thermal atomic layer deposition of ruthenium on Ru(10-11) from (ethylbenzene)(1,3-cyclohexadiene)ruthenium and then O3, doses: 10 Pa for 2 s then 100 Pa for 10 s, with 5 s purges, PhEt: ethylbenzene, chd: 1,3-cyclohexadiene by a mean-field microkinetic model on optB88-vdW//rev-vdW-DF2 (worse than guessing on published processes) (remark: this model missed its lab check; the model has no sink for the precursor's carbon, so any that stays limits growth; saturation is unsure, as dense layers rebuild the surface; no growth of Ru, with solid RuO2 favoured; that may be false, as this functional puts deposition too far uphill; the lack of growth may be false, as a ligand can't leave in the model) => net per-cycle Ru growth at 100 °C 0.00 atoms/nm²
a-Ga-Zn-O (cation ratio Ga:Zn = 5:1), Ga atom (neighbours O at 1.83, 1.87, 1.90 and 1.99 Å; nearest metal Ga at 2.92 Å; 2.13 Å from the defect) at an O vacancy (charge +1; the missing O was bonded to 3 Ga; nearest metals Ga at 1.9 Å, Ga at 2.1 Å, Ga at 2.9 Å, Ga at 3.0 Å and Zn at 3.5 Å) by r²SCAN (remark: a learned potential made the glass; this form is never the stable one in HSE06) => spin-up minus spin-down s-electron count in the atomic PAW sphere 0.015 electrons, α minus β p-electron population in the atom's PAW sphere 0.021 electrons, on-site d spin population (PAW sphere) 0.008 electrons